First-principles data

Crystal; Symmetry; Functional; Remark; Formation energy [eV per atom]
Ti2NbCu3; P-6m2; MS0; doubtful: it includes the strain energy of another functional's geometry; 0.17